Simulation summary

| Compound | Space group | Theory | Directionally averaged hole effective mass (harmonic mean) [mₑ] | max. Γ phonon freq. (computed cell) [cm-1] | Energy of mixing ΔE_mix (reference states: Bi2Te2S and Sb2Te2S, both in space group R-3m) [meV atom⁻¹] |
|---|---|---|---|---|---|
| Bi3S2SbTe4 | No. 6 | r2SCAN+D3(BJ) | 0.192 | 206.9 | 1.591 |